According to PBEsol, Fe2Pt3Ni3 (P-4m2) (remark: doubtful: it includes the strain energy of another functional's geometry) has a formation enthalpy of -0.15 eV/atom.
According to PBEsol, Li2Cu2NCl (#71) (+1.5% biaxial strain in the (010) plane, other dimensions held) (remark: doubtful) has a conduction-band effective mass of 0.66 mₑ.